Simulation summary

With r2SCAN on HSE06 geometries, we obtain for the gold–boron complex (Au_Si–B_Si) in Si (charge +1, spin 1/2, about C3v symmetry, nucleus: Si with 3 Si at 2.35 to 2.37 Å and 1 Au at 2.51 Å, 4.09 Å from the atom with the most spin, mean of 3 alike) (remark: sensitive to the k-mesh; rough, as it's sensitive to the k-mesh; the isotropic part lacks core polarization) an isotropic ²⁹Si hyperfine coupling a of -18.4 MHz and an axial ²⁹Si hyperfine coupling b (A∥ = a + 2b) of -4.56 MHz.